[r²SCAN] lithium beryllium chloride (Li2BeCl4) (space group Fd-3m, no. 227): EST (hole) = 0.94 eV, depth of the hole polaron level = 2.69 eV
[r²SCAN] Li4BrCl3 (space group P-43m, no. 215): EST (hole) = 1.00 eV, depth of the hole polaron level = 3.00 eV